According to r2SCAN+U, FeZr3F15 [R-3c] has an effective DOS N_v (T = 300 K) of 1.3e+21 cm^-3, a valence-band separation E_v1 − E_v2 within the VBM spin channel of 0.00 eV and an E_VBM − E_VBM(opposite spin) of 0.20 eV.

At the r2SCAN level, NNi2V3 [P4_132] shows a g(E_F) of 0.94 per eV per atom.

At the r2SCAN level, Ba2Hg3Sn [Cm] shows a g(E_F) of 0.45 per eV per atom.

According to r2SCAN, Ag3AuBa [I4mm] has a Re ε_r at 633 nm wavelength of -7.1 and an imaginary dielectric function ε_2(633 nm) of 9.5.

At the r2SCAN+rVV10 level, Mg(SH)I [P63mc] shows a H 1s PDOS per atom integrated over occupied states of 0.5, a normalized first moment of the occupied H 1s projected density of states about the VBM of -5.32 eV, a S 3p PDOS per atom integrated over occupied states of 5.0, a normalized first moment of the occupied S 3p projected density of states about the VBM of -2.84 eV, an I 5p PDOS per atom integrated over occupied states of 5.7 and a normalized first moment of the occupied I 5p projected density of states about the VBM of -1.53 eV.

At the r2SCAN level, CGaTiV [P-6m2] shows an E_form of -0.7 eV/atom.

According to r2SCAN, Ag2Au6Zn [P4_2/mnm] has a Re ε_r at 633 nm wavelength of -15 and an imaginary dielectric function ε_2(633 nm) of 3.4.

According to r2SCAN, Zn4NiSe5 [P1] has an elastic stiffness C11 of 98.8 GPa, an elastic stiffness C12 of 48.7 GPa, an elastic stiffness C13 of 44.8 GPa, an elastic stiffness C22 of 102 GPa, an elastic stiffness C23 of 46.4 GPa and an elastic stiffness C33 of 99.1 GPa.

According to r2SCAN+rVV10, S3SbV [Pnma] has a B/G of 1.44, a longitudinal sound velocity of 4.32 km s⁻¹, a shear-wave speed c_s of 2.60 km s⁻¹, an average sound speed v_avg of 2.87 km s⁻¹, a T_D of 312 K and a minimal lattice thermal conductivity (k_min) of 0.71 W/m·K.

According to r2SCAN, AgCa2Zn6 [Fm-3m] has a shortest Ag–Zn distance of 2.58 Å and a shortest Ca–Zn distance of 3.17 Å.

According to r2SCAN, MnRhZn2 [Fm-3m] has an interband contribution to ε_2 at 3 eV of 11 and an interband contribution to ε_2 at 5 eV of 6.2.

At the r2SCAN level, Au4Cu3Ti [Pmma] shows a (ρλ)_max (worst transport axis) of 23.9 ×10⁻¹⁶ Ω m².